amorphous SiO₂ with 4.1 OH per 100 Å² of surface, reaction [C2H3O2]* + Mo(C6H6)2 → [C2H3O2]Mo(C6H6)* + C6H6 at a full inhibitor layer of acetic acid (bound by AcOH + OH* → C2H3O2* + H2O; 3.4 per nm²), 1.45 nm² periodic slab, gas held at 10 Pa by transition-state theory on HSE06-D3(BJ)//r2SCAN+rVV10 (remark: not checked against measurements; a structure isn't fully relaxed; from a constrained structure, not a true saddle; one patch of a glass that a learned potential made; the slab has a lower form; with estimated vibrations) => log10 of the net turnover frequency in s⁻¹ at 150 °C, neglecting competing reactions -18.4, log10 of the net turnover frequency in s⁻¹ at 250 °C, neglecting competing reactions -15.0, log10 of the net turnover frequency in s⁻¹ at 350 °C, neglecting competing reactions -12.7